DFT results

DFT-PBEsol predicts that Al<sub>2</sub>W<sub>2</sub>S<sub>5</sub>O<sub>3</sub> (P1, #1) has a polycrystalline P-wave velocity of 5.726 km/s, a polycrystalline shear wave velocity of 3.051 km/s and a Debye temperature from elastic constants of 407.2 K.
DFT-HSE06 gives BeCN<sub>2</sub> (I-4m2, #119) a theoretical electronic band gap of 5.02 eV.
rev-vdW-DF2 gives BN (Fmm2) (+2% biaxial strain in the (010) plane, other dimensions held) (remark: doubtful: two programs disagree under rev-vdW-DF2) a ΔE vs. the undeformed cell of 22.54 meV/atom.
DFT-HSE06 predicts that AlIn<sub>2</sub>P<sub>2</sub>As (Cm, #8) (at 0.5 GPa) has an average volume per atom of 24.5 Å³/atom.
PET-OMat-S (machine-learned potential) gives 33R-SiC (biaxially strained by -0.5% in the (11-20) plane) a ΔE vs. the undeformed cell of 0.922 meV/atom and a ⟨σ<sub>∥</sub>⟩ (tension positive) of -2.775 GPa.
MACE-MPA-0 (machine-learned potential) gives InGaY4P6 (Cm) (remark: doubtful: the cell is unstable against strain in DFT) a bulk elastic modulus of 60 GPa.
r²SCAN+D3(BJ)-ATM+SOC predicts that VRh2Ir (Ama2) has a density of electronic states g(E) within roughly 0.2 eV on either side of the Fermi level of 0.523 states/eV per atom.
DFT-PBEsol predicts that RhKF<sub>6</sub> (R-3, #148) has a lowest q = 0 optical phonon frequency ν<sub>opt</sub> (minus sign if imaginary) of 45.02 1/cm.
DFT-HSE06 predicts that MnZr<sub>2</sub>Ta (Immm, #71) (at the lattice parameters of TaNb<sub>2</sub>Mn) has a theoretical electronic band gap of 0.00 eV.
DFT-r2SCAN gives Pd<sub>2</sub>LaSi (R-3m, #166) an enthalpy of formation of -0.87 eV per atom.
DFT-r2SCAN predicts that BiPbO<sub>2</sub>F (P2<sub>1</sub>/m, #11) ([001] axis strained uniaxially by -1.5%) has an average volume per atom of 18.2 Å³/atom.
DFT (LDA) gives baddeleyite TiO<sub>2</sub> (+3% shear deformation between [100] and [010]) a theoretical direct band gap of 2.192 eV. Measurements on unstrained TiO2 (anatase, I41/amd) find a smallest direct gap of 3.5 eV.